r2SCAN+rVV10 run on SnGeSb4S3Te5 in Pm (remark: doubtful: it includes the strain energy of another functional's geometry) finished: energy of mixing from Ge2Sb4S3Te5 and Sn2Sb4S3Te5 in the Pm structure = 8.324 meV/atom